DFT results

monoclinic As2 Bi1 Sb1 (Pm) | LAK | density of states within about 0.4 eV of the Fermi level 0.103 states/eV per atom
Ca2PbBr6, Cl substituting for Br (next to 1 Ca and 2 Pb) in a sheet, 1 in 18 | HSEsol | ionization energy 7.8 eV
hexagonal Co12 Hf2 Si7 (P6̄), neutral Co vacancy (V_Co) (11-fold site), 42-atom supercell, referenced to the pure elements | r2SCAN+rVV10 (remark: doubtful: it includes the strain energy of another functional's geometry) | formation energy 0.9 eV
monoclinic Hf4 Pd3 Rh1 (Pm), Zn substitutional on Pd (Zn_Pd) (site 2 of 3), 1 in every 12 substituted | MS-PBEl (remark: doubtful: it includes the strain energy of another functional's geometry) | substitution energy 1.3 eV
Cu1 Pt2, film, in (0001) orientation,, ~13 Å thick, outermost Pt replaced by Ni | DFT-PBEsol (remark: doubtful) | net magnetic moment 0.2 μB/atom
phi-AgIn₂, Ir substitutional on Ag (Ir_Ag), 1 in every 8 substituted | vdW-DF2 | density of states within about 0.4 eV of the Fermi level 0.402 states/eV per atom
RbAgO2 (C2/c), (100) surface, 6.5 Å film | DFT-HSE06 | calculated smallest direct gap 3.351 eV
orthorhombic In1 Ni1 Se3 Zr1 (Cmcm), neutral Ni antisite on the Zr site (Ni_Zr), supercell of 36 atoms | HISS | density of states within about 0.4 eV of the Fermi level 0.348 states/eV per atom
monoclinic Au2 Pd6 Zr1(100) slab (C2/m), 4.2 Å thick film | DFT-HSE06 | density of states within about 0.2 eV of the Fermi level 0.670 states/eV per atom
tetragonal Ni4 Sb2 Y1(100) slab (P4₂/mnm), 7.4 Å thick film | DFT-HSE06 | calculated band gap 0.0 eV
Ca1 La2 P1, film, in (112̄0) orientation,, ca. 8 Å thick, in the ordered crystal's own setting, outermost Ca sites occupied by Sr | DFT-HSE06 | work function 2.7 eV
rutile SnO2 (P42/mnm), Na substituting for Sn, 12.5% Na | DFT-PBEsol | net spin moment of the cell 2.966 μB | largest spin moment on one atom 0.508 μB